Simulation summary

La3As2Sb [P-3m1] was studied in vdW-DF3-opt2, where its cell volume per atom equals 31 Å3/atom.
Within HSE06, CrNiP [P-62m] is found to have a cell volume per atom of 12 Å3/atom.